First-principles data

perovskite KCoF3 (space group Pm-3m) by r²SCAN+U → mean Bader charge on potassium atoms 0.90 e, mean Bader charge on cobalt atoms 1.54 e, mean Bader charge on fluorine atoms -0.81 e
monoclinic FeP2O7 (space group C2/m) by r²SCAN+U → mean Bader charge on iron atoms 2.07 e, mean Bader charge on phosphorus atoms 3.89 e, mean Bader charge on oxygen atoms -1.41 e
trigonal MgCoRuO6 (space group P-31c) by r²SCAN+U → mean Bader charge on magnesium atoms 1.78 e, mean Bader charge on cobalt atoms 1.57 e, mean Bader charge on ruthenium atoms 2.33 e, mean Bader charge on oxygen atoms -0.95 e
rhombohedral KTl2MoCl6 (space group R-3m) by r²SCAN+U+rVV10 → mean Bader charge on potassium atoms 0.87 e, mean Bader charge on thallium atoms 0.77 e, mean Bader charge on molybdenum atoms 1.74 e, mean Bader charge on chlorine atoms -0.69 e
monoclinic Na3Cr(AsO4)(CO3) (space group P21/m) by r²SCAN+U → mean Bader charge on sodium atoms 0.89 e, mean Bader charge on chromium atoms 1.50 e, mean Bader charge on carbon atoms 2.34 e, mean Bader charge on arsenic atoms 2.79 e, mean Bader charge on oxygen atoms -1.33 e
orthorhombic Sc5InGa6 (space group Immm) by r2SCAN meta-GGA → mean Bader charge on scandium atoms 1.36 e, mean Bader charge on indium atoms -0.28 e, mean Bader charge on gallium atoms -1.09 e
triclinic CrGa12Al6 (space group P-1) by r2SCAN meta-GGA → mean Bader charge on chromium atoms 0.14 e, mean Bader charge on gallium atoms -0.44 e, mean Bader charge on aluminum atoms 0.85 e
tetragonal WFeNiIr (space group I-4m2) by r2SCAN meta-GGA → mean Bader charge on tungsten atoms 0.87 e, mean Bader charge on iron atoms 0.39 e, mean Bader charge on nickel atoms -0.17 e, mean Bader charge on iridium atoms -1.09 e
Sc2NiCu (space group P4/mmm) by r2SCAN meta-GGA → mean Bader charge on scandium atoms 1.49 e, mean Bader charge on nickel atoms -1.59 e, mean Bader charge on copper atoms -1.39 e
monoclinic Rb2Rh2NpS6 (space group C2/m) by r2SCAN meta-GGA → mean Bader charge on rubidium atoms 0.82 e, mean Bader charge on rhodium atoms 0.60 e, mean Bader charge on neptunium atoms 1.98 e, mean Bader charge on sulfur atoms -0.80 e
monoclinic ZnInGa4 (space group C2/m) by r2SCAN meta-GGA → mean Bader charge on zinc atoms 0.01 e, mean Bader charge on indium atoms 0.29 e, mean Bader charge on gallium atoms -0.08 e
tetragonal Nb3Fe5B2 (space group P4/mbm) by r2SCAN meta-GGA → mean Bader charge on niobium atoms 1.11 e, mean Bader charge on iron atoms -0.36 e, mean Bader charge on boron atoms -0.76 e
hexagonal Cs3Mn2H9 (space group P63/mmc) by r2SCAN meta-GGA → mean Bader charge on cesium atoms 0.81 e, mean Bader charge on manganese atoms 1.14 e, mean Bader charge on hydrogen atoms -0.52 e
orthorhombic LaAu5Ga2 (space group Immm) by r2SCAN meta-GGA → mean Bader charge on lanthanum atoms 1.75 e, mean Bader charge on gold atoms -0.57 e, mean Bader charge on gallium atoms 0.55 e
orthorhombic RbOH·H2O (space group Cmc21) by r2SCAN meta-GGA → mean Bader charge on rubidium atoms 0.88 e, mean Bader charge on oxygen atoms -1.34 e, mean Bader charge on hydrogen atoms 0.60 e
orthorhombic TiV2Rh5 (space group Pbam) by r2SCAN meta-GGA → mean Bader charge on titanium atoms 1.52 e, mean Bader charge on vanadium atoms 1.21 e, mean Bader charge on rhodium atoms -0.79 e